First-principles data

hexagonal SrAg5(10-10)/orthorhombic As2SO6(001) interface by r2SCAN+rVV10 (remark: this method failed a lab check: work of separation) => work of separation 1.11 J/m²